Simulation summary

According to transition-state theory on rev-vdW-DF2//r2SCAN+rVV10, the reaction Mo(MeCp)(CO)2(NO) → O* + C8H7MoNO2* (Mo(MeCp)(CO)2(NO) = dicarbonyl(methylcyclopentadienyl)(nitrosyl)molybdenum) at a full inhibitor layer of acetic acid (bound by AcOH → C2H3O* + O* + ½ H2; 3.9 per nm²), less one molecule per cell, on clean Mo(110) (1.54 nm² supercell, gas pressure 10 Pa) (remark: not checked against measurements; an unconfirmed saddle; with estimated vibrations) has a log10 of the back-reaction rate constant in s⁻¹ at 250 °C of -4.3 and a lg of the reactive collision probability at the surface at 250 °C of 0.0. According to transition-state theory on r2SCAN+rVV10, the reaction butanal → C4H7O* + H* (by C-H scission) on bare C54-TiSi2(001) (1.57 nm² cell, gas at 10 Pa) (remark: this method missed its lab check on sticking probabilities; other bonds change too; the slab has a lower form) has a log10 of the back-reaction rate constant in s⁻¹ at 250 °C of 8.7 and a lg of the reactive collision probability at the surface at 250 °C of 0.0. According to transition-state theory on rev-vdW-DF2//r2SCAN+rVV10, the reaction [C2H5O]* + Mo(NtBu)2(NMe2)2 → NMe2* + [C2H5O]Mo(NtBu)2(NMe2) (Mo(NtBu)2(NMe2)2 = bis(tert-butylimido)bis(dimethylamido)molybdenum) at a full inhibitor layer of ethanol (bound by EtOH + OH* → C2H5O* + H2O; 5.4 per nm²), less one molecule per cell, on amorphous Al2O3 with 7.2 OH/nm² (1.11 nm² supercell, gas pressure 10 Pa) (remark: not checked against measurements; from a constrained structure, not a true saddle; in the adsorbed product the ligand only bridges to the surface; one patch of a glass that a learned potential made; the constraint may raise the top; the slab has a lower form; with estimated vibrations) has a log10 of the back-reaction rate constant in s⁻¹ at 250 °C of 8.0. At the transition-state theory on rev-vdW-DF2//r2SCAN+rVV10 level, the reaction [C4H10N]* + MoCl5 → Cl* + [C4H10N]MoCl4 at a full inhibitor layer of butylamine (bound by BuNH2 → C4H10N* + ½ H2; 6.1 per nm²) on bare W(110) (1.48 nm² cell, gas at 10 Pa) (remark: not checked against measurements; each molecule is taken to wait as the bound ion; from a constrained structure, not a true saddle; other bonds change too; the top may be a constrained point on the way into the layer; with estimated vibrations) shows a log10 of the back-reaction rate constant in s⁻¹ at 400 °C of 5.3. At the transition-state theory on rev-vdW-DF2//r2SCAN+rVV10 level, the reaction [C5H7O2]* + TiCl4 → Cl* + [C5H7O2]TiCl3* at a full inhibitor layer of acetylacetone (enol) (bound by Hacac → C5H7O2* + ½ H2; 3.4 per nm²) on clean (100) surface of TiN (1.78 nm² supercell, gas pressure 10 Pa) (remark: not checked against measurements; from a constrained structure, not a true saddle; in the adsorbed product the ligand only bridges to the surface; other bonds change too; the top may be a constrained point on the way into the layer; with estimated vibrations) shows a log10 of the back-reaction rate constant in s⁻¹ at 250 °C of 0.2. According to transition-state theory on rev-vdW-DF2//r2SCAN+rVV10, the reaction HfCp(NMe2)3 → C11H22HfN3* + H* (by C-H scission; HfCp(NMe2)3 = (cyclopentadienyl)tris(dimethylamido)hafnium) at a full inhibitor layer of hexafluoroacetylacetone (enol) (bound by Hhfac → C5HO2F6* + ½ H2; 2.5 per nm²), less one molecule per cell, on clean Ru(0001) (1.57 nm² supercell, gas pressure 10 Pa) (remark: not checked against measurements; a product has no bond to the surface, and might desorb; with estimated vibrations) has a log10 of the back-reaction rate constant in s⁻¹ at 250 °C of 8.0. According to transition-state theory on ωB97M-V//r2SCAN+rVV10, the reaction O-H* + HfCl4 → O-HfCl3* + HCl on hydroxylated monoclinic ZrO2(-111), with 4.5 bridging OH per nm² (1.33 nm² cell, gas at 10 Pa) (remark: r2SCAN+rVV10 missed its lab check on sticking probabilities; a higher saddle may lie on the way; an unconfirmed saddle; the saddle covers only part of the step; the saddle may be that of another motion; with estimated vibrations) has a log10 of the back-reaction rate constant in s⁻¹ at 250 °C of 10.7 and a lg of the reactive collision probability at the surface at 250 °C of 0.0. According to transition-state theory on optB88-vdW//r2SCAN+rVV10, the reaction [C4H9O3P]H* + Hf(NMe2)4 → [C4H9O3P]Hf(NMe2)3* + HNMe2 (Hf(NMe2)4 = tetrakis(dimethylamido)hafnium) at a full inhibitor layer of butylphosphonic acid (bound by BuPO3H2 + OH* → PC4H10O3* + H2O; 5.6 per nm²), less one molecule per cell, on Cu2O(100) model of the Cu native oxide, with 5.6 bridging OH sites per nm² (1.43 nm² supercell, gas pressure 10 Pa) (remark: not checked against measurements; a higher saddle may lie on the way; a surface atom is drawn up, over an unknown barrier; from a constrained structure, not a true saddle; includes a rearrangement of the surface; its electronic state is in doubt; other bonds change too; the reference layer relaxed to a lower form; the top may be a constrained point on the way into the layer; with estimated vibrations) has a log10 of the back-reaction rate constant in s⁻¹ at 250 °C of -8.2. According to transition-state theory on r2SCAN+rVV10, the reaction WF6 → WF5* + F* (opening one of the surface's Si-N bonds) on a-Si3N4 slab terminated by NH2 (4.3 nm⁻²) and NH (4.3 nm⁻²) (1.16 nm² supercell, gas pressure 10 Pa) (remark: this method missed its lab check on sticking probabilities; a higher saddle may lie on the way; an unconfirmed saddle; its edge-sharing tetrahedra may be unusually reactive; one patch of a glass that a learned potential made; the slab has a lower form; with estimated vibrations) has a log10 of the back-reaction rate constant in s⁻¹ at 250 °C of 2.5. At the transition-state theory on r2SCAN+rVV10 level, the reaction [C2H4S]H* + RuO4 → [C2H4S]ORuO2(OH)* at a full inhibitor layer of ethanethiol (bound by EtSH → C2H5S* + ½ H2; 6.1 per nm²) on clean Cu(111) (1.48 nm² supercell, gas pressure 10 Pa) (remark: not checked against measurements; a product has no bond to the surface, and might desorb; each molecule is taken to wait as the bound ion; other bonds change too; with estimated vibrations) shows a log10 of the back-reaction rate constant in s⁻¹ at 250 °C of -5.1. According to transition-state theory on r2SCAN+rVV10, the reaction [C2H5O]* + HfCl4 → Cl* + [C2H5O]HfCl3 at a full inhibitor layer of ethanol (bound by EtOH + OH* → C2H5O* + H2O; 4.7 per nm²) on amorphous Ta2O5 with 4.7 OH/nm² (1.27 nm² supercell, gas pressure 10 Pa) (remark: not checked against measurements; from a constrained structure, not a true saddle; in the adsorbed product the ligand only bridges to the surface; one patch of a glass that a learned potential made; the products lie above the transition state; the slab has a lower form; the top may be a constrained point on the way into the layer; with estimated vibrations) has a log10 of the back-reaction rate constant in s⁻¹ at 250 °C of 3.3. At the transition-state theory on optB88-vdW//r2SCAN+rVV10 level, the reaction N-H* + BCl3 → N-BCl2* + HCl on a-Si2N2O surface with 1.7 NH2 nm⁻², 3.4 OH nm⁻² and 3.4 NH nm⁻² (1.18 nm² supercell, gas pressure 10 Pa) (remark: r2SCAN+rVV10 missed its lab check on sticking probabilities; its edge-sharing tetrahedra may be unusually reactive; one patch of a glass that a learned potential made; the adsorbed by-product has given its proton to another atom; the slab has a lower form; with estimated vibrations) shows a log10 of the back-reaction rate constant in s⁻¹ at 250 °C of 9.5.